Simulation summary

HSE run on orthorhombic Zn2GaNO2 (Cmc21, orthorhombic) finished: calculated maximum bandgap in the neighbourhood of the Fermi energy = 2.643 eV, calculated occupied-unoccupied gap = 2.643 eV
HSE run on CoPSe (P213) finished: calculated maximum bandgap in the neighbourhood of the Fermi energy = 1.701 eV, calculated occupied-unoccupied gap = 1.701 eV
HSE run on monoclinic Sr2Sn3O8 (C2/m, monoclinic) finished: calculated maximum bandgap in the neighbourhood of the Fermi energy = 4.110 eV, calculated occupied-unoccupied gap = 4.110 eV
HSE run on tetragonal CsRbMg2Bi2 (P4mm, tetragonal), In on the Mg site, 1 in 8 finished: calculated maximum bandgap in the neighbourhood of the Fermi energy = 0.284 eV, calculated occupied-unoccupied gap = 0.000 eV